Simulation summary

Calculations on a C atom (bonded to H, O and 2 C; one of 4 alike) of intact adsorbed Hf(OiPr)4 on α-cristobalite SiO2(101) with 4.9 single silanols per nm² (coverage 0.61 per nm²) with r²SCAN ΔSCF on r²SCAN+rVV10 geometries (remark: not checked against measurements; at best metastable, as a reacted form is lower) yield a core-level C 1s binding-energy shift (relative to C bonded to H, O and 2 C in gaseous Hf(OiPr)4) of -0.16 eV, an initial-state part of the C 1s shift (relative to C bonded to H, O and 2 C in gaseous Hf(OiPr)4) of 0.32 eV and a final-state (screening) part of the C 1s shift (relative to C bonded to H, O and 2 C in gaseous Hf(OiPr)4) of -0.48 eV.
With RPBE ΔSCF on r²SCAN+rVV10 geometries, we obtain for a C atom (bonded to H and 2 N, and to Ru of the surface) of intact adsorbed imidazole on uncovered (0001) face of ruthenium (coverage 0.99 × 10¹⁴ cm⁻²) (remark: not checked against measurements) a core-level C 1s binding-energy shift (relative to C bonded to H and 2 N in gaseous imidazole, after adding the adsorbate-free surface's work function) of -1.09 eV.
With PBEsol ΔSCF on r²SCAN+rVV10 geometries, we obtain for a C atom (in CH3Ga; bonded to 3 H and Ga) of reacted GaMe3 (split into CH3Ga (on O) and 2 × CH3 (on Al)) on clean α-Al2O3(0001) (coverage 0.73 × 10¹⁴ cm⁻²) (remark: not checked against measurements; other products may be lower) a ΔE_B(C 1s) relative to gas-phase TMGa (C bound to 3 H and Ga) of -0.47 eV.
With r²SCAN ΔSCF on r²SCAN+rVV10 geometries, we obtain for a C atom (bonded to 3 H and C) of intact adsorbed EtCOOH on adsorbate-free Si(100) with buckled Si-Si dimers in a p(2×2) arrangement (coverage 0.85 × 10¹⁴ cm⁻²) (remark: not checked against measurements) a core-level C 1s binding-energy shift (relative to C bonded to 3 H and C in gaseous EtCOOH) of -1.32 eV, an initial-state part of the C 1s shift (relative to C bonded to 3 H and C in gaseous EtCOOH) of 0.26 eV and a final-state (screening) part of the C 1s shift (relative to C bonded to 3 H and C in gaseous EtCOOH) of -1.58 eV.
With r²SCAN ΔSCF on r²SCAN+rVV10 geometries, we obtain for a C atom (bonded to 3 H and C; one of 4 alike) of intact adsorbed SiH3(NiPr2) on hydroxylated (-111) surface of monoclinic HfO2 with 2.3 terminal and 2.3 bridging OH groups per nm² (coverage 0.76 × 10¹⁴ cm⁻²) (remark: not checked against measurements) a C 1s BE shift (reference: C attached to C and 3 H in SiH3(NiPr2) vapor) of -0.69 eV, an initial-state contribution to the C 1s core-level shift relative to C bonded to 3 H and C in gas-phase SiH3(NiPr2) of 0.18 eV and a C 1s BE shift due to final-state effects (ref. C bound to 3 H and C in SiH3(NiPr2) vapour) of -0.87 eV.